Computed values

An Al–vacancy defect pair (Al_Si–Va_N) in sinoite (Si2N2O) (net charge 0 e) was studied in r²SCAN (remark: such values missed their lab check), where its initial-state O 1s binding-energy shift from the perfect crystal (one atom 3.0 Å from the defect's centre) equals 0.22 eV, its initial-state N 1s binding-energy shift from the perfect crystal (one atom 3.0 Å from the defect's centre) equals 0.23 eV, its initial-state O 1s binding-energy shift from the perfect crystal (one atom 3.2 Å from the defect's centre) equals 0.33 eV, its initial-state Si 2p binding-energy shift from the perfect crystal (one atom 3.4 Å from the defect's centre) equals -0.34 eV, its initial-state Si 2p binding-energy shift from the perfect crystal (one atom 3.5 Å from the defect's centre) equals -0.18 eV and its initial-state Si 2p binding-energy shift from the perfect crystal (one atom 3.7 Å from the defect's centre) equals -0.16 eV.
A vacant O site (Va_O) in baddeleyite-type HfO2 (q = 0, 4-fold coordinated O site, host O–Hf bond lengths 2.14–2.25 Å) was studied in r²SCAN (remark: such values missed their lab check), where its initial-state O 1s binding-energy shift from the perfect crystal (one atom 2.5 Å from the defect's centre, the lower in value of 2 sorts there) equals 0.09 eV, its initial-state O 1s binding-energy shift from the perfect crystal (one atom 2.5 Å from the defect's centre, the higher in value of 2 sorts there) equals 0.18 eV, its initial-state O 1s binding-energy shift from the perfect crystal (mean over 2 atoms 2.6 Å from the defect's centre) equals 0.11 eV, its initial-state O 1s binding-energy shift from the perfect crystal (one atom 2.7 Å from the defect's centre) equals 0.05 eV, its initial-state O 1s binding-energy shift from the perfect crystal (mean over 2 atoms 2.9 Å from the defect's centre) equals 0.01 eV and its initial-state O 1s binding-energy shift from the perfect crystal (one atom 3.0 Å from the defect's centre) equals 0.03 eV.
Ge replacing Zr (Ge_Zr) in baddeleyite (ZrO2) (net charge -2 e) was studied in r²SCAN (remark: such values missed their lab check), where its initial-state O 1s binding-energy shift from the perfect crystal (mean over 3 atoms 3.6 Å from the defect's centre) equals -0.26 eV and its initial-state O 1s binding-energy shift from the perfect crystal (one atom 4.6 Å from the defect's centre) equals -0.49 eV.
A N–Si defect pair (N_O–Si_Ga) in ZnGaInO4 (P2/m, no. 10) (ordered Ga/Zn rows, defect charge +2, site: O, nearest neighbors: 2 × Ga at 1.90 Å, 2 × Zn at 1.99–2.34 Å) was studied in r²SCAN (remark: such values missed their lab check), where its initial-state O 1s binding-energy shift from the perfect crystal (one atom 1.5 Å from the defect's centre) equals 1.85 eV, its initial-state O 1s binding-energy shift from the perfect crystal (one atom 2.1 Å from the defect's centre) equals 1.67 eV, its initial-state O 1s binding-energy shift from the perfect crystal (one atom 2.2 Å from the defect's centre, the lower in value of 2 sorts there) equals 0.79 eV, its initial-state O 1s binding-energy shift from the perfect crystal (one atom 2.2 Å from the defect's centre, the higher in value of 2 sorts there) equals 0.98 eV, its initial-state O 1s binding-energy shift from the perfect crystal (one atom 3.2 Å from the defect's centre) equals 0.81 eV and its initial-state O 1s binding-energy shift from the perfect crystal (one atom 3.4 Å from the defect's centre) equals 0.43 eV.
Within r²SCAN, a Si–O defect pair (Si_Y–O_i) in bixbyite Y2O3 (q = +1, 6-fold coordinated Y site, host Y–O bond lengths 2.25–2.33 Å) (remark: such values missed their lab check) is found to have an initial-state O 1s binding-energy shift from the perfect crystal (one atom 0.9 Å from the defect's centre) of 3.51 eV, an initial-state O 1s binding-energy shift from the perfect crystal (one atom 1.9 Å from the defect's centre) of 1.35 eV, an initial-state O 1s binding-energy shift from the perfect crystal (one atom 2.0 Å from the defect's centre) of 1.37 eV, an initial-state O 1s binding-energy shift from the perfect crystal (one atom 2.1 Å from the defect's centre) of 2.85 eV, an initial-state O 1s binding-energy shift from the perfect crystal (one atom 2.3 Å from the defect's centre) of 1.26 eV and an initial-state O 1s binding-energy shift from the perfect crystal (one atom 2.8 Å from the defect's centre) of -0.29 eV.
Within r²SCAN, Pd replacing Sn (Pd_Sn) in rutile SnO2 (net charge 0 e) (remark: such values missed their lab check) is found to have an initial-state O 1s binding-energy shift from the perfect crystal (mean over 6 atoms 2.0 Å from the defect's centre) of 0.29 eV, an initial-state O 1s binding-energy shift from the perfect crystal (mean over 4 atoms 3.6 Å from the defect's centre) of -0.01 eV and an initial-state O 1s binding-energy shift from the perfect crystal (mean over 2 atoms 4.6 Å from the defect's centre) of 0.05 eV.
A vacant O site (Va_O) in ordered Hf0.5Zr0.5O2 (Pc, no. 7) (polar orthorhombic phase, alternating Hf/Zr (001) layers, charge state -2, O site coordinated by 2 Hf (2.13–2.25 Å) and 2 Zr (2.13–2.26 Å)) was studied in r²SCAN (remark: such values missed their lab check), where its initial-state O 1s binding-energy shift from the perfect crystal (one atom 2.4 Å from the defect's centre) equals -0.25 eV, its initial-state O 1s binding-energy shift from the perfect crystal (one atom 2.5 Å from the defect's centre) equals -0.09 eV, its initial-state O 1s binding-energy shift from the perfect crystal (one atom 2.6 Å from the defect's centre) equals -0.25 eV, its initial-state O 1s binding-energy shift from the perfect crystal (one atom 2.7 Å from the defect's centre, the lower in value of 2 sorts there) equals -0.36 eV, its initial-state O 1s binding-energy shift from the perfect crystal (one atom 2.7 Å from the defect's centre, the higher in value of 2 sorts there) equals -0.21 eV and its initial-state O 1s binding-energy shift from the perfect crystal (one atom 2.8 Å from the defect's centre) equals -0.30 eV.
Within r²SCAN, Ge on Al's site next to interstitial O in alpha-Al2O3 (R-3c) (charge -3) (remark: such values missed their lab check) is found to have an initial-state O 1s binding-energy shift from the perfect crystal (one atom 3.4 Å from the defect's centre) of -1.82 eV, an initial-state O 1s binding-energy shift from the perfect crystal (one atom 3.5 Å from the defect's centre) of -1.57 eV, an initial-state O 1s binding-energy shift from the perfect crystal (one atom 3.8 Å from the defect's centre) of -1.39 eV, an initial-state O 1s binding-energy shift from the perfect crystal (one atom 3.9 Å from the defect's centre) of -1.65 eV and an initial-state O 1s binding-energy shift from the perfect crystal (mean over 2 atoms 4.6 Å from the defect's centre) of -1.78 eV.
Zr on Si's site next to interstitial H in alpha-quartz SiO2 (P3221) (charge -1) was studied in r²SCAN (remark: such values missed their lab check), where its initial-state O 1s binding-energy shift from the perfect crystal (one atom 1.9 Å from the defect's centre) equals -2.24 eV, its initial-state O 1s binding-energy shift from the perfect crystal (one atom 2.0 Å from the defect's centre) equals -1.98 eV, its initial-state O 1s binding-energy shift from the perfect crystal (one atom 2.6 Å from the defect's centre) equals -1.43 eV, its initial-state O 1s binding-energy shift from the perfect crystal (one atom 2.7 Å from the defect's centre, the lower in value of 2 sorts there) equals -1.64 eV, its initial-state O 1s binding-energy shift from the perfect crystal (one atom 2.7 Å from the defect's centre, the higher in value of 2 sorts there) equals -1.50 eV and its initial-state O 1s binding-energy shift from the perfect crystal (one atom 2.8 Å from the defect's centre) equals -0.67 eV.
Within r²SCAN, a vacancy–vacancy defect pair (Va_In–Va_O) in cubic In2O3 (q = -1, 6-fold coordinated In site, host In–O bond lengths 2.13–2.23 Å) (remark: such values missed their lab check) is found to have an initial-state O 1s binding-energy shift from the perfect crystal (one atom 3.5 Å from the defect's centre, the higher in value of 2 sorts there) of 0.29 eV and an initial-state O 1s binding-energy shift from the perfect crystal (one atom 3.6 Å from the defect's centre) of 0.43 eV.
Al on Ga's site next to interstitial O in beta-Ga2O3 (C2/m) (charge 0, on the Ga site with 6 O at 1.94 to 2.07 Å and the O site with 3 Ga at 1.84 to 1.94 Å) was studied in r²SCAN (remark: such values missed their lab check), where its initial-state O 1s binding-energy shift from the perfect crystal (one atom 2.9 Å from the defect's centre) equals -0.15 eV, its initial-state O 1s binding-energy shift from the perfect crystal (one atom 3.1 Å from the defect's centre) equals 0.16 eV, its initial-state O 1s binding-energy shift from the perfect crystal (one atom 3.3 Å from the defect's centre) equals -0.01 eV, its initial-state O 1s binding-energy shift from the perfect crystal (one atom 3.7 Å from the defect's centre, the 3rd highest in value of 3 sorts there) equals -0.27 eV, its initial-state O 1s binding-energy shift from the perfect crystal (one atom 3.7 Å from the defect's centre, the 2nd highest in value of 3 sorts there) equals -0.13 eV and its initial-state O 1s binding-energy shift from the perfect crystal (one atom 3.7 Å from the defect's centre, the highest in value of 3 sorts there) equals 0.18 eV.
Within r²SCAN, a vacancy–vacancy defect pair (Va_O–Va_Si) in zircon-type ZrSiO4 (net charge -2 e) (remark: such values missed their lab check) is found to have an initial-state O 1s binding-energy shift from the perfect crystal (mean over 2 atoms 3.7 Å from the defect's centre) of -0.30 eV, an initial-state O 1s binding-energy shift from the perfect crystal (one atom 4.1 Å from the defect's centre) of -0.65 eV and an initial-state O 1s binding-energy shift from the perfect crystal (mean over 2 atoms 4.6 Å from the defect's centre) of -0.98 eV.